{"compound": "CrSCl (chromium sulfide chloride)", "space_group": "Pmmn", "system": "free-standing 2D crystal, 2 layers", "method": "hybrid DFT (HSE06)", "magnetic moment per atom [Bohr magnetons per atom]": 1.00}
{"compound": "Ba3MnN3(0001) slab", "space_group": "P6_3/m", "system": "13.6 Å film", "method": "DFT-PBEsol", "magnetic moment per atom [Bohr magnetons per atom]": 0.12}
{"compound": "NbNi8", "space_group": "I4/mmm", "method": "DFT-PBEsol", "magnetic moment per atom [Bohr magnetons per atom]": 0.09}
{"compound": "Cr2Pd3Pt3", "space_group": "Fmmm", "method": "hybrid DFT (HSE06)", "magnetic moment per atom [Bohr magnetons per atom]": 0.76}
{"compound": "MgNbCo2", "space_group": "Fm-3m", "method": "DFT-PBEsol", "magnetic moment per atom [Bohr magnetons per atom]": 0.25}
{"compound": "Fe2Ni7(0001) slab", "space_group": "P-31m", "system": "6.0 Å film", "method": "hybrid DFT (HSE06)", "remark": "doubtful: the cells may be in different spin or electronic states, so their differences needn't come from the stated change", "magnetic moment per atom [Bohr magnetons per atom]": 1.41}
{"compound": "GdP", "space_group": "Fm-3m", "system": "(110) surface, 10.0 Å film", "method": "LDA (VWN)", "magnetic moment per atom [Bohr magnetons per atom]": 3.49}
{"compound": "MnPt4Co2Ni2", "space_group": "Immm", "method": "DFT (r2SCAN)", "magnetic moment per atom [Bohr magnetons per atom]": 1.13}
{"compound": "PdNi4Cu4(001) slab", "space_group": "I4/mmm", "system": "3.5 Å film", "method": "r2SCAN+rVV10", "magnetic moment per atom [Bohr magnetons per atom]": 0.33}
{"compound": "CrAs2", "space_group": "Cmc21", "system": "(010) surface, 5.7 Å film", "method": "DFT-PBEsol", "magnetic moment per atom [Bohr magnetons per atom]": 0.31}
{"compound": "MoVSeTe3", "space_group": "C2/m", "system": "free-standing 2D crystal, 1 layer", "method": "rVV10", "magnetic moment per atom [Bohr magnetons per atom]": 0.15}
{"compound": "VCl3 (vanadium(III) chloride)", "space_group": "P-31m", "system": "free-standing 2D crystal, 1 layer", "method": "DFT (LDA)", "magnetic moment per atom [Bohr magnetons per atom]": 0.50}
{"compound": "VWPd4", "space_group": "P4/mmm", "system": "(101) surface, 10.6 Å film", "method": "r2SCAN+rVV10", "remark": "doubtful: the run may have ended in a false, metastable or unconverged electronic or spin state", "magnetic moment per atom [Bohr magnetons per atom]": 0.34}
{"compound": "ScCoPt2", "space_group": "P4/mmm", "method": "HISS", "magnetic moment per atom [Bohr magnetons per atom]": 0.53}
{"compound": "Mn4Co3Ni(100) slab", "space_group": "I4/mmm", "system": "6.0 Å film", "method": "DFT-PBEsol", "magnetic moment per atom [Bohr magnetons per atom]": 1.98}
{"compound": "U2N2Te(101) slab", "space_group": "I4/mmm", "system": "11.0 Å film", "method": "DFT (LDA)", "magnetic moment per atom [Bohr magnetons per atom]": 0.80}
{"compound": "IrCo4", "space_group": "I4/mmm", "system": "(001) surface, 8.5 Å film", "method": "hybrid DFT (HSE06)", "magnetic moment per atom [Bohr magnetons per atom]": 1.72}
{"compound": "CrAsS4", "space_group": "C2/m", "method": "r2SCAN+rVV10", "magnetic moment per atom [Bohr magnetons per atom]": 0.50}
{"compound": "CoNiGe(100) slab", "space_group": "Pmc2_1", "system": "9.4 Å film", "method": "hybrid DFT (HSE06)", "magnetic moment per atom [Bohr magnetons per atom]": 0.68}
{"compound": "V3Fe2", "space_group": "P4/mmm", "method": "DFT (LDA)", "magnetic moment per atom [Bohr magnetons per atom]": 0.24}
{"compound": "NaCl-type uranium antimonide(001) slab", "system": "12.2 Å film", "method": "PBEsol+SOC", "magnetic moment per atom [Bohr magnetons per atom]": 1.16}
{"compound": "WCo3", "system": "(100) film, about 8 Å thick ({0001} on the underlying hexagonal axes), with Ir for the outermost Co", "method": "HISS", "magnetic moment per atom [Bohr magnetons per atom]": 0.53}
{"compound": "NdSbTe", "space_group": "P4/nmm", "method": "DFT (r2SCAN)", "magnetic moment per atom [Bohr magnetons per atom]": 1.01}
{"compound": "Co7Ag3", "space_group": "Amm2", "method": "DFT-PBEsol", "magnetic moment per atom [Bohr magnetons per atom]": 1.15}